First-principles data

With r2SCAN+rVV10, we obtain for MgCl₂(0001) on top of GeSb₂Te₄(0001) a work of separation of 0.175 J/m², a shortest distance across of 3.72 Å and an interface dipole of -0.0336 eV.

With r2SCAN+rVV10, we obtain for BaNbO₃(100) on top of Mo₂N(001) a work of separation of 4.16 J/m², a shortest distance across of 2.08 Å and a contact potential of -1.02 eV.

Calculations on CdZnTe₂(100) [zincblende (110)] on top of CaZrO₃(100) with r2SCAN+rVV10 yield a work of separation of 0.516 J/m², a shortest distance across of 2.21 Å and an interface dipole of 0.790 eV.

Calculations on NiAl(110) on top of Hf(0001), lattice match 2 with r2SCAN+rVV10 yield a work of separation of 3.88 J/m², a shortest distance across of 2.52 Å and a contact potential of 0.218 eV.